two-atom system of uncharged Ti and Sb in free space, classical trajectories on the repulsive branch of the lowest potential curve found, at the stated c.m. energy by scalar-relativistic PBE0 (remark: not checked against measurements) => diffusion cross-section Q⁽¹⁾ at E = 100 eV 4.67 Å², diffusion cross-section Q⁽¹⁾ at E = 300 eV 2.82 Å², diffusion cross-section Q⁽¹⁾ at E = 1000 eV 1.45 Å², diffusion cross-section Q⁽¹⁾ at E = 3000 eV 0.742 Å²